Ti₄VC₂N₃ in R3m by r2SCAN => formation energy -1.46 eV per atom
YReNi4 in F-43m by PET-OMat-S (machine-learned potential) => formation energy -0.01 eV per atom
In4AlP4As in R3m by WC (remark: doubtful: it includes the strain energy of another functional's geometry) => formation energy -0.25 eV per atom
In₂Ga₇ in P3̄1m by PBEsol => formation energy 0.04 eV per atom
ZrTiSi₂ in Pmm2 by r2SCAN => formation energy -0.52 eV per atom
Au₂In in P6₃/mmc by r2SCAN => formation energy -0.12 eV per atom
TaRhAu in I4mm by RPA@r2SCAN => formation energy -0.36 eV per atom
PbHfSe3 in Amm2 by PBEsol => formation energy -0.80 eV per atom
CdBiP in C2 by BEEF-vdW => formation energy 0.06 eV per atom
Be₂Zn₅S₇ in R3m by PBEsol => formation energy -0.87 eV per atom
MoPt₄ in I4/mmm by TM (remark: doubtful: it includes the strain energy of another functional's geometry) => formation energy -0.19 eV per atom
Ga₂AlAs₃ in Cmc2₁, Cmc21 atomic arrangement with 44% mixed pairs by PBEsol => formation energy -0.34 eV per atom
RuSe₄ in C2/m by r2SCAN+D3(BJ) => formation energy -0.20 eV per atom
Be₂SnGeAs₄ in I4̄ by HSE06 (remark: doubtful: it includes the strain energy of another functional's geometry) => formation energy -0.26 eV per atom
Pb₃SnS₄ in Pmn2₁ by r2SCAN => formation energy -0.61 eV per atom
Mg2SiO4 in Cmc21 by r2SCAN => formation energy -2.92 eV per atom; vs lab value: Mg2SiO4 (Pnma): formation enthalpy -2174 kJ/mol (298 K)